DFT results

C6H6S6 [P21/c], at 6 GPa / r2SCAN / electron effective mass m* 1.37 m_e
monoclinic YbIn2O4 [C2/m] / RS-DDH (remark: 4f levels left out) / calculated band gap 2.16 eV
tetragonal MgZrNi2 [P4/mmm], P4/mmm order with 33% unlike pairs / PET-OMat-S (machine-learned potential) / ΔE vs. Fm-3m order 43.98 meV atom⁻¹
TiSiO4 [Pmmm] / LDA / calculated band gap 1.19 eV
monoclinic RbGaP [C2/m] / LDA / electron effective mass m* 0.21 m_e
Mo2TiTe6 [C2/m] / r2SCAN+rVV10 / cell volume per atom 26.9 Å³/atom
orthorhombic CaMgTi4O10 [Amm2] / HSE06 / cell parameter a 11.42 Å / cell parameter along the b axis 3.722 Å / unit-cell edge length c 10.47 Å / ρ_calc 3.103 g/cm3 / avg. NN distance rNN 1.832 Å / shortest bond length from O to its first coordination sphere 1.651 Å
IrRu8 [I4/mmm] / PBEsol / enthalpy of formation 0.07 eV per atom
triclinic Ca2AlCrF10 [P-1] / N12 / maximum spin magnetic moment on a single atom 2.752 μ_B
Ba6MgZn2In3 [Immm] / PET-OMat-S (machine-learned potential) / cell volume per atom 38.0 Å³/atom
orthorhombic Ga2AlAsP2 [C222_1] / HSE06@PBE / calculated minimum vertical band gap 2.135 eV
tetragonal CoCuAuNi2 [P4mm], +1.6% biaxial strain in the (001) plane / HSE06 / electronic density of states near the Fermi level (within about 0.2 eV) 0.269 states/eV per atom / spin polarization around the Fermi energy -11.14 % / maximum spin magnetic moment on a single atom 1.966 μ_B
NaSbV4O12 [P-1], +2% biaxial strain in the (001) plane / PBEsol / calculated band gap 1.52 eV
Tl-2212 (Ba2CaCu2Tl2O8), +2.4% uniaxial strain along [100], other dimensions held / r2SCAN / avg. NN distance rNN 2.111 Å / shortest bond length from Cu to its first coordination sphere 1.924 Å / longest Cu bond length in the first coordination shell 1.970 Å
TiMo4Ge3 [I4/mmm] / PBEsol / bulk modulus B 194 GPa
Lu4SeS3 [Cmmm] / optPBE-vdW (remark: doubtful: it includes the strain energy of another functional's geometry) / enthalpy of formation -1.86 eV per atom
tetragonal Ti2MoRh [P4/mmm], P4/mmm order with 67% unlike pairs / MACE-MPA-0 (machine-learned potential) / ΔE vs. Fm-3m order 4.796 meV atom⁻¹
orthorhombic Cu2ScAlSe4 [Aem2] / HSE06 / calculated band gap 1.21 eV
tetragonal W2CoPt2Ni [P4mm], on the lattice of Fe2CoPt2Ni / r2SCAN / electronic density of states near the Fermi level (within about 0.2 eV) 0.643 states/eV per atom / spin polarization around the Fermi energy -13.06 % / Hill shear modulus 166.6 GPa / Hill Young's modulus EH 435.7 GPa / single-crystal elastic constant C11 652.5 GPa / single-crystal elastic constant C12 173.7 GPa
cubic CsVN2 [Fd-3m] / PBEsol / calculated minimum vertical band gap 0.576 eV
tetragonal Ni3C2 [P4/mbm], at 6 GPa / r2SCAN / cell volume per atom 8.6 Å³/atom
Ca2CuWO6 [C2/m] / SevenNet-l3i5 (machine-learned potential) / bulk modulus B 97 GPa
Mg3Ni2PdGa3 [P-6], +1% uniaxial strain along [11-20] / PBEsol (remark: doubtful) / total energy per atom referenced to zero strain 0.439 meV atom⁻¹
hexagonal CeHI2 [P6_3/mmc] / r2SCAN-L / electronic density of states near the Fermi level (within about 0.2 eV) 1.404 states/eV per atom / spin polarization around the Fermi energy 100 % / maximum spin magnetic moment on a single atom 0.958 μ_B
monoclinic ordered Ba0.5Sr0.5PbTe2 [P2/m] / SOGGA / frequency of the lowest Γ-point optical mode (negative values denote imaginary frequencies) 31.14 cm-1
rhombohedral LiNi2IO6 [R3] / PET-OMat-S (machine-learned potential) / cell volume per atom 10.9 Å³/atom
rhombohedral Sc4Co2NiZn [R-3m], +4.5% uniaxial strain along [1-100], other dimensions held / r2SCAN / avg. NN distance rNN 2.695 Å / shortest bond length from Ni to its first coordination sphere 2.680 Å / longest Ni bond length in the first coordination shell 2.834 Å
Li2HgSnS2Te2 [Fmm2] / PBEsol (remark: doubtful: it relaxed to a cell whose proportions differ from the given one's by over 8%) / threshold energy for strong absorption (10 per micrometer) 1.857 eV / reflectivity R(λ = 589 nm) 33.47 % / RI at 589 nm 3.461 / extinction coefficient at 589 nm 0.953 / RI at 193 nm 1.788 / extinction coefficient at 193 nm 1.943
tetragonal AuGaTe2 [I-42d] / HSE06 (remark: doubtful: the gap is so narrow that the bands may be inverted) / electron effective mass m* 0.03 m_e
hexagonal W3GaC2 [P6_3/mmc] / PET-OMAD-S (machine-learned potential) / enthalpy of formation 0.08 eV per atom
orthorhombic VWNi8 [Pmmm] / r2SCAN / calculated band gap 0.00 eV
Cd3S2Se [R3m] / r2SCAN0 / calculated band gap 2.68 eV